First-principles data

transition-state theory on r²SCAN+rVV10 run on O-terminated TiN(111) with 1 ML O on the sites of the next N layer and H on 1/3 of the O atoms, dimethylbis(methylcyclopentadienyl)hafnium adsorbed, 1.62 nm² cell (remark: not checked against measurements) finished: E_a(molecular desorption, 250 °C) in the Arrhenius rate law = 0.96 eV, lg(A/s⁻¹) for desorption of the undissociated molecule, T = 250 °C = 17.5, base-10 logarithm of the rate constant for desorption of the intact molecule in s⁻¹ at 150 °C = 6.0, base-10 logarithm of the rate constant for desorption of the intact molecule in s⁻¹ at 250 °C = 8.2, base-10 logarithm of the rate constant for desorption of the intact molecule in s⁻¹ at 350 °C = 9.7, base-10 logarithm of the rate constant for desorption of the intact molecule in s⁻¹ at 450 °C = 10.7
transition-state theory on HSE06-D3(BJ)//r²SCAN+rVV10 run on amorphous HfO2 surface bearing 6.7 OH groups per nm², (cyclopentadienyl)indium adsorbed, 1.19 nm² cell (remark: not checked against measurements; one patch of a glass that a learned potential made) finished: E_a(molecular desorption, 250 °C) in the Arrhenius rate law = 0.92 eV, base-10 logarithm of the rate constant for desorption of the intact molecule in s⁻¹ at 150 °C = 4.9, base-10 logarithm of the rate constant for desorption of the intact molecule in s⁻¹ at 250 °C = 7.0, base-10 logarithm of the rate constant for desorption of the intact molecule in s⁻¹ at 350 °C = 8.5, base-10 logarithm of the rate constant for desorption of the intact molecule in s⁻¹ at 450 °C = 9.4
transition-state theory on HSE06-D3(BJ)//r²SCAN+rVV10 run on (101)-oriented α-cristobalite SiO2 with single ≡Si–OH groups at a surface concentration of 4.9 nm⁻², tricarbonyl(trimethylenemethane)ruthenium adsorbed on a full inhibitor layer of (dimethylamino)trimethylsilane (bound by SiMe3(NMe2) + H* → SiC3H9* + C2H7N; 2.5 per nm²), less one molecule per cell,, 1.63 nm² cell (remark: not checked against measurements; with estimated vibrations) finished: E_a(molecular desorption, 250 °C) in the Arrhenius rate law = 0.66 eV, base-10 logarithm of the rate constant for desorption of the intact molecule in s⁻¹ at 150 °C = 9.7, base-10 logarithm of the rate constant for desorption of the intact molecule in s⁻¹ at 250 °C = 11.2, base-10 logarithm of the rate constant for desorption of the intact molecule in s⁻¹ at 350 °C = 12.2
transition-state theory on r²SCAN+rVV10 run on Cu(100), with half a layer of Cl in fourfold hollows (c(2×2)), RuO4 adsorbed, 1.01 nm² cell (remark: not checked against measurements) finished: E_a(molecular desorption, 250 °C) in the Arrhenius rate law = 0.25 eV, lg(A/s⁻¹) for desorption of the undissociated molecule, T = 250 °C = 14.8, base-10 logarithm of the rate constant for desorption of the intact molecule in s⁻¹ at 150 °C = 11.8, base-10 logarithm of the rate constant for desorption of the intact molecule in s⁻¹ at 250 °C = 12.4, base-10 logarithm of the rate constant for desorption of the intact molecule in s⁻¹ at 350 °C = 12.8, base-10 logarithm of the rate constant for desorption of the intact molecule in s⁻¹ at 450 °C = 13.1